We ran PBEsol on cubic perovskite BaZrO3 (+1.2% uniaxial strain along [111]) and found that its lowest optical phonon at the zone centre (negative if imaginary) is 91.12 cm⁻¹.
We ran MACE-MPA-0 (machine-learned potential) on SiMoN2 (R-3m) and found that its lowest optical phonon at the zone centre (negative if imaginary) is -43.39 cm⁻¹.